r2SCAN shifted to the HSE06 gap gives triclinic TiHf<sub>3</sub>Sr<sub>4</sub>O<sub>12</sub> (P-1, No. 2) an onset of direct absorption at 1 per μm of 4.63 eV, a computed onset above band gap of 0.30 eV, an onset of direct absorption at 10 per μm of 5.05 eV, a direct absorption at 589 nm of 0.00 per μm and an efficiency of an ideal solar cell 0.5 μm thick by direct absorption of 0.0 %.